## a free-standing (110) film of 8 cation layers cut from cubic (Fm-3m) ZrO2, with 3 H2O taken up on each face per 36 Å² cell
r2SCAN+rVV10 results
remark: not checked against measurements; the film left that phase as it relaxed, and what it became depends on the search; some molecules are loosely bound and turn easily; sensitive to the arrangement of H
distance between cation planes 7 and 8, counting from the side with the higher vacuum potential: 1.667 angstrom